DFT results

crystal & symmetry & case & method & remark & result \\
\hline
Nb$_{5}$VW$_{4}$(101) & P4/mmm, #123 & 9.4 Å thick & DFT (PBEsol) & - & density of states within about 0.2 eV of the Fermi energy 1.031 states/eV per atom \\
FePt$_{2}$(10-10) & P-62m, #189 & 19.1 Å thick & hybrid DFT (HSE06) & - & density of states within about 0.2 eV of the Fermi energy 0.409 states/eV per atom; spin polarization near E$_{F}$ -46.90 %; largest atomic spin magnetic moment 3.696 μ_B \\
Nb5Mo4Al & P4/mmm & (110) surface, 4.6 Å film & hybrid DFT (HSE06) & - & density of states within about 0.2 eV of the Fermi energy 0.854 states/eV per atom \\
VCr$_{7}$(100) & I4/mmm, #139 & 10.0 Å thick & hybrid DFT (HSE06) & - & density of states within about 0.2 eV of the Fermi energy 0.599 states/eV per atom \\
Hf$_{2}$NbAg & P4/mmm, #123 & - & HISS & - & density of states within about 0.2 eV of the Fermi energy 0.773 states/eV per atom; ⟨v$_{F}$⟩ 4.768 10⁵ m/s \\
Mo$_{2}$Rh$_{2}$Pt$_{5}$(100) & C2/m, #12 & 12.4 Å thick & DFT (PBEsol) & - & density of states within about 0.2 eV of the Fermi energy 0.993 states/eV per atom \\
Ru$_{2}$CoNiGe$_{4}$(010) & Cm, #8 & 3.7 Å thick & vdW-DF-cx & - & density of states within about 0.2 eV of the Fermi energy 1.011 states/eV per atom \\
MnCr$_{2}$WO$_{8}$(010) & Cmmm, #65 & 9.6 Å thick & WC & not the ground state & density of states within about 0.2 eV of the Fermi energy 0.265 states/eV per atom; spin polarization near E$_{F}$ 80.51 %; largest atomic spin magnetic moment 3.225 μ_B \\
BaCoRhGe$_{2}$(100) & I-4m2, #119 & 6.1 Å thick & optPBE-vdW & - & density of states within about 0.2 eV of the Fermi energy 0.525 states/eV per atom \\
WMoAl$_{2}$(110) & P4mm, #99 & 4.6 Å thick & hybrid DFT (HSE06) & - & density of states within about 0.2 eV of the Fermi energy 0.257 states/eV per atom \\
Hf2GaN & P63/mmc & - & v2-sregTM & - & density of states within about 0.2 eV of the Fermi energy 0.300 states/eV per atom \\
CoPtNi$_{2}$(100) & I-4m2, #119 & 7.2 Å thick & DFT (PBEsol) & - & density of states within about 0.2 eV of the Fermi energy 1.484 states/eV per atom; spin polarization near E$_{F}$ -69.41 %; largest atomic spin magnetic moment 1.992 μ_B \\
Mo$_{2}$C(10-10) & P-31m, #162 & 9.0 Å thick & DFT (r2SCAN) & - & density of states within about 0.2 eV of the Fermi energy 0.780 states/eV per atom \\
HfZn$_{8}$ & I4/mmm, #139 & - & hybrid DFT (HSE06) & - & density of states within about 0.2 eV of the Fermi energy 0.279 states/eV per atom \\
Zn$_{2}$Ga$_{2}$Al$_{3}$(100) & C2/m, #12 & 5.7 Å thick & hybrid DFT (HSE06) & doubtful & density of states within about 0.2 eV of the Fermi energy 0.408 states/eV per atom \\
InAu$_{7}$Ge$_{2}$(100) & I4/mmm, #139 & 6.5 Å thick & DFT (r2SCAN) & - & density of states within about 0.2 eV of the Fermi energy 0.337 states/eV per atom \\